Calculated properties

With r²SCAN, we obtain for interstitial B in monoclinic HfO2 (P21/c) a distance between B and its nearest neighbor O in the -3 charge state of 1.42 Å.
Calculations on Ba at the Ga position in AlGa3P4 (#215) (an ordered alloy) with r2SCAN with HSE06 band edges (remark: such peaks were too low in GaN; this method missed its lab check on levels) yield a peak emission energy Eem for electron capture at charge 0 (if radiative) of 0.92 eV.
With PBE0-D3(BJ)/SMD//B3LYP-D4, we obtain for the aqueous cleavage of the Si-O bond of Si(CH3)(OH)2-OSiH3 (a cluster model of a low-k organosilicate) by OH⁻ (1 further explicit water, etchant at 1 mol/L, associative path) (remark: this method missed its lab check; the change with temperature is unreliable; with so few waters the barrier may be far off) a log10 of the pseudo-first-order Eyring rate constant per bond in s⁻¹ at 80 °C and 1 mol/L etchant of 4.1.
Calculations on a regular O atom (as a self-trapping site) near the interface of amorphous Al2O3 on amorphous InGaZn4O7 (3.0 Å into the amorphous Al2O3 from interface 1, at a site bonded to 2 Al) with HSE (remark: one site in one model; the glass itself may hold the carrier; this method missed its lab check) yield a Fermi level above the amorphous InGaZn4O7 VBM at which charge states +1 and 0 have equal formation energy of 0.10 eV, a CTL (+1/0) depth below the a-InGaZn4O7 CBM of 2.37 eV, a Fermi level above the amorphous Al2O3 VBM at which charge states +1 and 0 have equal formation energy of 0.12 eV and a CTL (+1/0) depth below the a-Al2O3 CBM of 5.32 eV.
Calculations on HCOO(a) → CO2(a) + H(a) on the Ir(100) facet with RPBE//rev-vdW-DF2 yield a reaction barrier measured from the adsorbed reactant of 1.07 eV.
Calculations on the band of the wag of NH2 bonded to N (mixed with the antisymmetric Mo-Cl stretch of Cl bonded to Mo; skeletal bend at Mo bonded to three Cl, N and O; one mode per cell) at the reacting site after the step O-MoCl4* + N2H4 → O-MoCl3(NHNH2)* + HCl (earlier: MoCl5 binds at O-H and loses Cl as HCl) on hydroxylated α-cristobalite SiO2(101) (single silanols, 4.9 OH/nm²) (1.6 nm² cell) with r2SCAN+rVV10 (remark: not checked against measurements; the product may have lower forms) yield an infrared band strength per cell for out-of-plane polarisation of 26 km/mol.
Calculations on the reaction O-H* + O-Y(MeCp)2* → (O)2Y(MeCp)* + MeCpH (later ligand exchange; following O-H* + Y(MeCp)3 → O-Y(MeCp)2* + MeCpH; the grafted Y is bonded to one O and one OH of the surface) on hydroxylated bixbyite Y2O3(111) with 3.1 bridging OH nm⁻² (1.94 nm² cell) with RPBE//r2SCAN+rVV10 (remark: not checked against measurements) yield a ΔE_des (gaseous product) of -0.98 eV.
With r2SCAN+rVV10, we obtain for rock-salt MgO with 2 Be for Mg in 16 formula units (one quasi-random cell, (001) film clamped to the lattice of NbN, space group P1, pseudocubic axes a ≤ b) (remark: this method missed its lab check; r2SCAN+rVV10 missed a lab check of how strain shifts anatase's soft mode) an a-axis soft-mode contribution normalized to the a-axis ionic dielectric constant of 0.10.
With r2SCAN+rVV10, we obtain for the reaction N-H* + MnCp2 → N-Mn(C5H5)* + CpH (first ligand exchange) on NH2/NH-terminated β-Si3N4(0001) (6.0 NH2 nm⁻², 6.0 NH nm⁻²) (1.50 nm² cell) (remark: this method missed its lab check on barriers) a transition-state energy relative to the adsorbed state of 1.27 eV, a transition-state energy relative to the separated reactants of 0.42 eV, a reverse activation barrier measured from the adsorbed final state of 0.32 eV and an Ea,overall incl. desorption (largest energy increase from any state to a later one) of 1.27 eV.
With ωB97X-D3(BJ), we obtain for an intermediate in the gas-phase ligand-exchange reaction WCl6 + Al(N(CH3)2)3 → W(N(CH3)2)Cl5 + Al(N(CH3)2)2Cl (singlet, with both the old and the new bonds) a r(Al–Cl) for the bond made in the reaction of 2.24 Å and a MBO of the Al–Cl bond that forms in the reaction of 0.69.
With r²SCAN, we obtain for planar-constrained hexagonal h-GaN with 33.3% of the cations replaced by Gd (clamped to the wurtzite phase's (0001) plane at +1% biaxial strain, one quasi-random Ga32Gd16N48 cell) (remark: not checked against measurements) an energy relative to the wurtzite film of 311.9 meV per formula unit.
With harmonic transition-state theory on rev-vdW-DF2, we obtain for the reaction SiHCl3* → SiHCl2* + Cl* on Si-terminated C54-TiSi2(111) precovered with 4.4 CH3CH(CH3)O per nm² (1.36 nm² cell) (remark: this method missed its lab check on clean surfaces' barriers; the surface itself rearranges; the layer rearranges into a lower form than its reference; the layer has a lower arrangement that the search missed; counts from the reactant's rearranged layer; the search may have missed a lower arrangement of the layer; the barrier may be too low, as DFT didn't follow the whole path; a lower path may have been missed) a log10(kf/s⁻¹) at 200 °C of -5.1, a log10(kf/s⁻¹) at 300 °C of -2.0 and a log10(kf/s⁻¹) at 400 °C of 0.2.